Pb3Sn2Se2Te3(100) surface [C2/m], 12.7 Å film
functional: HSE06
remark: doubtful: it includes the strain energy of another functional's geometry
surface energy σ: 0.31 J m⁻²

Rb2Te5(001) surface [C2/m], 10.2 Å film
functional: HSE06
surface energy σ: 0.13 J m⁻²

CoPtF6(10-10) surface [R-3], 5.8 Å film
functional: MACE-MPA-0 (machine-learned potential)
surface energy σ: 0.47 J m⁻²

fcc Ir [Fm-3m], (311) surface, 10.4 Å film
functional: HSE06
remark: doubtful: it includes the strain energy of another functional's geometry
surface energy σ: 3.28 J m⁻²

Sr2Ca2SbBiO [I4mm], (100) surface, 9.5 Å film
functional: HISS+SOC
remark: doubtful: it includes the strain energy of another functional's geometry
surface energy σ: 0.89 J m⁻²

Ca4N2BrI(11-20) surface [R-3m], 7.4 Å film
functional: HSE06
surface energy σ: 0.67 J m⁻²

Sn5SSe4 [I4/mmm], (110) surface, 11.8 Å film
functional: GGA-PBEsol
surface energy σ: 0.14 J m⁻²

Ta4Ga2N [Pbam], (100) surface, 3.6 Å film
functional: r²SCAN
surface energy σ: 2.61 J m⁻²

Pd2Ni(001) surface [I4/mmm], 5.4 Å film
functional: WC
remark: doubtful: it includes the strain energy of another functional's geometry
surface energy σ: 1.77 J m⁻²

V5Al2(001) surface [C2/m], 19.9 Å film
functional: GGA-PBEsol
surface energy σ: 2.66 J m⁻²

FePd6Au5(010) surface [Cmmm], 17.9 Å film
functional: r²SCAN
surface energy σ: 1.35 J m⁻²

MgGaAs(001) surface [C2], 15.0 Å film
functional: HISS+SOC
remark: doubtful: it includes the strain energy of another functional's geometry
surface energy σ: 0.35 J m⁻²

Co(10-10) surface [P6/mmm], 11.2 Å film
functional: HSE06
remark: doubtful: it includes the strain energy of another functional's geometry
surface energy σ: 1.07 J m⁻²
observed: Co (phase not stated): mean surface energy = 2.282 J/m² (high temperature, printed temperature unit doubtful)

PtNi2Al3(10-10) surface [P-3m1], 7.2 Å film
functional: r²SCAN
surface energy σ: 1.83 J m⁻²

BaSr2In3 [P4/mmm], (101) surface, 7.7 Å film
functional: r²SCAN
surface energy σ: 0.67 J m⁻²

CsK2At3 [P-3m1], (10-10) surface, 13.5 Å film
functional: LDA
remark: doubtful: it includes the strain energy of another functional's geometry
surface energy σ: 0.27 J m⁻²

ThSb(110) surface [Pm-3m], 16.2 Å film
functional: GGA-PBEsol
surface energy σ: 0.89 J m⁻²

scheelite-type LuVO4(101) surface, 13.5 Å film
functional: r²SCAN
surface energy σ: 1.13 J m⁻²

half-Heusler ZrNiGe [F-43m], (110) surface, 4.1 Å film
functional: GGA-PBEsol
surface energy σ: 2.15 J m⁻²

Nb5Cr(010) surface [Cmmm], 6.7 Å film
functional: r²SCAN
surface energy σ: 2.26 J m⁻²

CsC2N5 [C2/c], (001) surface, 9.0 Å film
functional: r²SCAN+SOC
remark: doubtful: it includes the strain energy of another functional's geometry
surface energy σ: 0.08 J m⁻²

Rb2CoO3(110) surface [Cmce], 7.8 Å film
functional: WC
remark: not the ground state; doubtful: it includes the strain energy of another functional's geometry
surface energy σ: 0.38 J m⁻²

MnNi5 [Cmmm], (010) surface, 5.2 Å film
functional: HSE06
remark: doubtful: it includes the strain energy of another functional's geometry
surface energy σ: 2.00 J m⁻²

AuIn8Bi2(001) surface [C2/m], 14.5 Å film
functional: r²SCAN
remark: doubtful: it includes the strain energy of another functional's geometry
surface energy σ: 0.27 J m⁻²